DFT results

When GdCu4In(100) surface in F-43m (terminated by Gd over 2 Cu and, on the other side, terminated by 2 Cu over In) is calculated with DFT-r2SCAN, the averaged surface energy E_surf is 1.57 J m⁻² and the mean tensile surface stress τ (in-plane average) is 2.5 N/m.
When Ir4Ge5(100) surface in P-4c2 (terminated by half a layer of Ge over Ge and Ge) is calculated with DFT-r2SCAN, the averaged surface energy E_surf is 1.91 J m⁻² and the mean tensile surface stress τ (in-plane average) is 1.7 N/m.
We ran DFT-r2SCAN on La16Ni8O33(103) surface in I-4 (terminated by 5 O (out of 9 O) over O and O and, on the other side, terminated by 4 O (out of 9 O) over O) and found that its averaged surface energy E_surf is 1.20 J m⁻² and its mean tensile surface stress τ (in-plane average) is 0.2 N/m.
When Pt5GaP(101) surface in P4/mmm (terminated by Pt over Pt and GaP and, on the other side, terminated by Pt over Pt and Pt) is calculated with DFT-r2SCAN, the averaged surface energy E_surf is 1.72 J m⁻² and the mean tensile surface stress τ (in-plane average) is 1.5 N/m.
When the (0001) surface of Li4Ba in P63/mmc (ending in Li over 3 Li and, on the other side, ending in 3 Li over Li) is calculated with DFT-r2SCAN, the averaged surface energy E_surf is 0.46 J m⁻² and the mean tensile surface stress τ (in-plane average) is 0.1 N/m.
When ordered Mg0.75Hg0.25S(110) surface in P-43m (terminated by MgHgS2 over Mg2S2 and, on the other side, terminated by Mg2S2 over MgHgS2) is calculated with DFT-r2SCAN, the averaged surface energy E_surf is 0.56 J m⁻², the energy of occupied surface states above the valence band maximum is 0.25 eV and the mean tensile surface stress τ (in-plane average) is 0.0 N/m.
When ordered RhIn0.75Ga0.25(001) surface in P4/mmm (terminated by half a layer of In over Rh and, on the other side, terminated by half a layer of In over Rh and Ga) is calculated with DFT-r2SCAN, the averaged surface energy E_surf is 1.59 J m⁻² and the mean tensile surface stress τ (in-plane average) is 0.7 N/m.
When Ca3Au3In(101) surface in Pnma (terminated by Ca over Ca and Au2In and, on the other side, terminated by Ca over Ca and In) is calculated with DFT-r2SCAN, the averaged surface energy E_surf is 0.79 J m⁻² and the mean tensile surface stress τ (in-plane average) is 0.7 N/m.
When the (100) surface of HfTi3N in Pmn21 (ending in HfTiN over 2 Ti and, on the other side, ending in 2 Ti over HfTiN) is calculated with DFT-r2SCAN, the averaged surface energy E_surf is 2.44 J m⁻² and the mean tensile surface stress τ (in-plane average) is 2.1 N/m.
We ran r²SCAN+rVV10 on ordered CdTe0.75S0.25(100) surface in Pmn21 (terminated by Cd2TeS over Cd and, on the other side, terminated by Cd over 2 Te) and found that its averaged surface energy E_surf is 0.37 J m⁻² and its mean tensile surface stress τ (in-plane average) is 0.3 N/m.
When Sr2ScGeSe5(001) surface in Cmc21 (terminated by half a layer of Sr over Se and Sr and, on the other side, terminated by half a layer of Sr over Se and Ge) is calculated with r²SCAN+rVV10, the averaged surface energy E_surf is 0.73 J m⁻² and the mean tensile surface stress τ (in-plane average) is 1.5 N/m.
When V4ZnGeC2(0001) surface in P-6m2 (terminated by Zn over V and, on the other side, terminated by V over C) is calculated with DFT-r2SCAN, the averaged surface energy E_surf is 1.85 J m⁻² and the mean tensile surface stress τ (in-plane average) is 0.9 N/m.